[r2SCAN] GdY2PdPt2In3 in Amm2, no. 38: Pt-site Vzz = 40.9 ×10²¹ V/m², asymmetry parameter η of the Pt EFG tensor = 0.04
[r²SCAN with spin–orbit coupling] KSnAs in P63mc, holes (remark: The undoped crystal's own electrons and holes change the coefficient by 10 μV/K or more up to 10¹⁸ per cm³ at 900 K, and the second set's often at heavier doping and lower temperature too. Those values hang on the gap, and on giving electrons and holes the same relaxation time. r2SCAN usually makes a gap too narrow. HSE06 gives these bands a gap of 0.87 eV): Seebeck coefficient α for a doping density of 1e+21/cm³ at 900 K = 66 μV K⁻¹
[HSE06 with spin–orbit coupling] niobium nickel telluride (NbNiTe5) in Cmcm, no. 63: undoped thermopower S at 300 K with relaxation time inversely proportional to the DOS = 0 μV K⁻¹, undoped thermopower S at 600 K with relaxation time inversely proportional to the DOS = 5 μV K⁻¹, undoped thermopower S at 900 K with relaxation time inversely proportional to the DOS = 4 μV K⁻¹
[r2SCAN] intermetallic Ti2Co2Au in P4/mbm, no. 127: mean spins by Hirshfeld partitioning (Co) = 0.66 μB
[r2SCAN] intermetallic Pt2CuSn in P4/mmm, no. 123: Pt-site Vzz = -16.1 ×10²¹ V/m², asymmetry parameter η of the Pt EFG tensor = 0.75
[r2SCAN] intermetallic Ti3Pt2Ga3 in P-62m, no. 189: Pt-site Vzz = 6.04 ×10²¹ V/m², asymmetry parameter η of the Pt EFG tensor = 0.12
[r²SCAN with spin–orbit coupling] intermetallic FeCo5 in Cmmm, no. 65: MAE/V = 0.084 MJ/m³, anisotropy energy E_ani = 0.0058 meV per magnetic atom, anisotropy field = 0.097 T, dimensionless magnetic hardness (κ) = 0.15, theoretical maximum energy product = 160 kJ/m³
[r²SCAN with HSE06 band edges] potassium niobium oxide (KNb3O8) in Cmcm, no. 63, Hf_Nb center, 4c position, (x, y, z) = (0, 0.76, 0.25), growth chemical potentials minimizing the defect's E_form: formation energy at the VBM for charge state 0 = 2.11 eV, formation energy at the VBM for charge state -1 = 3.36 eV